Task: estimate the r2SCAN on HSE06 geometries result for a substitutional B impurity neighboring a substitutional Mg impurity in cubic diamond (C) (charge 0, spin 1/2, about Cs symmetry, nucleus: C with 4 C at 1.50 to 1.56 Å, 1.5 Å from the atom with the most spin, mean of 2 alike).
Answer: site spin magnetisation (Voronoi-cell integration) 0.005 electrons

Task: estimate the r2SCAN on HSE06 geometries result for a Pt-on-Ga substitution in β-Ga2O3 (C2/m, no. 12) (charge 0, spin 1/2, on the Ga site with 6 O at a mean 2.00 Å, about C1 symmetry, nucleus: Pt with 6 O at 2.01 to 2.29 Å, part of the defect and with the most spin).
Answer: site spin magnetisation (Voronoi-cell integration) 0.615 electrons

Task: estimate the r2SCAN on HSE06 geometries result for a P-on-C substitution neighboring a P-on-Si substitution in 4H-SiC (P63mc, no. 186) (4H polytype, charge +1, spin 1/2, on the hexagonal site of C and the quasi-cubic site of Si, about Cs symmetry, nucleus: Si with 4 C at 1.88 to 1.90 Å, 2.78 Å from the atom with the most spin) (remark: this charge is never the stable one).
Answer: site spin magnetisation (Voronoi-cell integration) 0.043 electrons

Task: estimate the r2SCAN on HSE06 geometries result for a substitutional Bi impurity neighboring a substitutional Pt impurity in diamond cubic Si (Fd-3m, no. 227) (charge 0, spin 1/2, about Cs symmetry, nucleus: Si with 4 Si at 2.34 to 2.36 Å, 3.61 Å from the atom with the most spin, mean of 2 alike) (remark: the ground state is unsure).
Answer: site spin magnetisation (Voronoi-cell integration) 0.021 electrons

Task: estimate the DD-PBE0 on HSE06 geometries result for a W-on-Hf substitution neighboring interstitial O in HfZrO4 (Pc, no. 7) (polar orthorhombic phase, Hf and Zr in alternate (001) planes, charge +1, spin 1/2, about C1 symmetry, nucleus: W with 7 O at 1.91 to 2.10 Å, part of the defect, 1.95 Å from the atom with the most spin) (remark: this charge is never the stable one).
Answer: site spin magnetisation (Voronoi-cell integration) -0.028 electrons

Q: What does HSE06 give for a La-on-Hf substitution neighboring an O-site vacancy in hafnon (HfSiO4) (charge -2, spin 1/2, about Cs symmetry, nucleus: La with 7 O at 2.32 to 2.62 Å, part of the defect, 3.41 Å from the atom with the most spin)?
A: The site spin magnetisation (Voronoi-cell integration) is 0.164 electrons, the s-orbital spin population in the atom's PAW sphere is 0.001 electrons, the spin-up minus spin-down p occupation in the atom's PAW sphere is 0.005 electrons, the d-projected spin magnetization within the atom's PAW sphere is 0.069 electrons and the f-electron spin density integrated over the atomic PAW sphere is 0.034 electrons.

Task: estimate the PBEsol on HSE06 geometries result for a Fe-on-Ga substitution neighboring a Sc-on-Ga substitution in alpha-GaN (charge 0, spin 5/2, about C1 symmetry, nucleus: Sc with 4 N at 2.05 to 2.07 Å, part of the defect, 3.21 Å from the atom with the most spin).
Answer: site spin magnetisation (Voronoi-cell integration) 0.039 electrons

Q: What does r2SCAN on HSE06 geometries give for a Sc-on-Hf substitution in ferroelectric orthorhombic HfO2 (charge +1, spin 1, about C1 symmetry, nucleus: Hf with 7 O at 2.02 to 2.25 Å, 2.25 Å from the atom with the most spin) (remark: a lower, rearranged state exists; the electron may be partly the host's own)?
A: The site spin magnetisation (Voronoi-cell integration) is -0.012 electrons.

Q: What does r2SCAN on HSE06 geometries give for a P-site vacancy neighboring H at an interstitial site in zinc blende GaP (F-43m, no. 216) (charge +1, spin 1/2, about Cs symmetry, nucleus: Ga with 3 P at 2.31 to 2.32 Å, 4.03 Å from the atom with the most spin, mean of 2 alike) (remark: this charge is never the stable one)?
A: The site spin magnetisation (Voronoi-cell integration) is 0.069 electrons.

Task: estimate the DD-PBE0 on HSE06 geometries result for Y on Al's site next to interstitial H in α-Al2O3 (R-3c) (charge 0, spin 1/2, about C1 symmetry, nucleus: Al with 6 O at 1.87 to 1.97 Å and 1 H at 1.91 Å, 1.91 Å from the atom with the most spin) (remark: this charge is never the stable one).
Answer: site spin magnetisation (Voronoi-cell integration) 0.003 electrons

Q: What does r2SCAN on HSE06 geometries give for a F-on-O substitution neighboring a Nb-on-Zr substitution in monoclinic ZrO2 (P21/c, no. 14) (charge 0, spin 1, on the O site with 3 Zr at a mean 2.09 Å, about C1 symmetry, nucleus: F with 2 Zr at 2.15 to 2.26 Å and 1 Nb at 2.22 Å, part of the defect, 2.22 Å from the atom with the most spin)?
A: The site spin magnetisation (Voronoi-cell integration) is 0.056 electrons.

Q: What does r2SCAN on HSE06 geometries give for N on O's site next to Ti on Mg's site in MgO (Fm-3m) (charge +2, spin 1/2, about C2v symmetry, nucleus: Ti with 5 O at 1.98 to 2.01 Å and 1 N at 2.00 Å, part of the defect, 2.0 Å from the atom with the most spin)?
A: The site spin magnetisation (Voronoi-cell integration) is -0.023 electrons.

Q: What does DD-PBE0 on HSE06 geometries give for a Ga antisite on the As site neighboring a Zn-on-Ga substitution in ZB GaAs (charge 0, spin 1/2, about Cs symmetry, nucleus: Ga with 3 As at 2.42 to 2.47 Å and 1 Ga at 2.50 Å, 2.5 Å from the atom with the most spin, mean of 2 alike) (remark: probably depends on the cell's size)?
A: The site spin magnetisation (Voronoi-cell integration) is 0.108 electrons.

Q: What does DD-PBE0 on HSE06 geometries give for a substitutional Cu impurity in diamond-cubic Ge (Fd-3m, no. 227) (at the measured lattice, charge -2, spin 1/2, about Cs symmetry, nucleus: Ge with 1 Cu at 2.35 Å and 3 Ge at 2.44 to 2.46 Å, with the most spin) (remark: probably depends on the cell's size; sensitive to the k-mesh)?
A: The site spin magnetisation (Voronoi-cell integration) is 0.140 electrons.

Task: estimate the PBEsol on HSE06 geometries result for a C-on-Si substitution neighboring a Ti-on-Si substitution in β-Si3N4 (charge -3, spin 1/2, about C1 symmetry, nucleus: Si with 4 N at 1.67 to 1.76 Å, 3.32 Å from the atom with the most spin).
Answer: site spin magnetisation (Voronoi-cell integration) 0.007 electrons

Task: estimate the r2SCAN on HSE06 geometries result for a B-on-Al substitution neighboring an O-on-N substitution in wurtzite AlN (P63mc, no. 186) (charge 0, spin 1/2, about Cs symmetry, nucleus: Al with 4 N at 1.87 to 1.92 Å, 3.09 Å from the atom with the most spin, mean of 2 alike).
Answer: site spin magnetisation (Voronoi-cell integration) 0.012 electrons

Q: What does DD-PBE0 on HSE06 geometries give for Hg on Sn's site in rutile SnO2 (P42/mnm) (charge +1, spin 1/2, about C2h symmetry, nucleus: Sn with 6 O at 2.05 to 2.11 Å, 3.65 Å from the atom with the most spin, mean of 4 alike)?
A: The site spin magnetisation (Voronoi-cell integration) is 0.000 electrons.

Task: estimate the PBEsol on HSE06 geometries result for a F-on-O substitution neighboring a P-on-Si substitution in zircon (ZrSiO4) (charge +1, spin 1/2, about Cs symmetry, nucleus: P with 3 O at 1.54 Å, part of the defect and with the most spin) (remark: this charge is never the stable one).
Answer: site spin magnetisation (Voronoi-cell integration) 0.455 electrons

Q: What does r2SCAN on HSE06 geometries give for a Zn-on-Y substitution in C-type Y2O3 (charge 0, spin 1/2, on the Y site with 6 O at a mean 2.28 Å, about C1 symmetry, nucleus: Zn with 4 O at 2.00 to 2.21 Å, part of the defect, 2.86 Å from the atom with the most spin) (remark: a lower, rearranged state exists)?
A: The site spin magnetisation (Voronoi-cell integration) is 0.000 electrons.

Task: estimate the HSE06 result for a C-on-N substitution neighboring a P-on-Si substitution in sinoite (Si2N2O) (charge -1, spin 1/2, about C1 symmetry, nucleus: Si with 1 O at 1.63 Å and 3 N at 1.71 to 1.74 Å, 3.0 Å from the atom with the most spin) (remark: this charge is never the stable one).
Answer: site spin magnetisation (Voronoi-cell integration) 0.012 electrons, s-orbital spin population in the atom's PAW sphere 0.003 electrons, spin-up minus spin-down p occupation in the atom's PAW sphere 0.005 electrons and d-projected spin magnetization within the atom's PAW sphere 0.001 electrons

Q: What does r2SCAN on HSE06 geometries give for a Co-on-Ti substitution in rutile TiO2 (charge 0, spin 1/2, about C1 symmetry, nucleus: Co with 6 O at 1.85 to 1.91 Å, part of the defect and with the most spin) (remark: a lower, rearranged state exists)?
A: The site spin magnetisation (Voronoi-cell integration) is 0.827 electrons.

Q: What does PBEsol on HSE06 geometries give for interstitial Zn in zinc-blende SiGe (F-43m) (an ordered alloy, charge +1, spin 1/2, about Td symmetry, nucleus: Ge with 4 Si at 2.40 to 2.47 Å and 1 Zn at 2.83 Å, 2.83 Å from the atom with the most spin, mean of 6 alike) (remark: another electronic state than HSE06's; not a gapped ground state in this method)?
A: The site spin magnetisation (Voronoi-cell integration) is 0.004 electrons.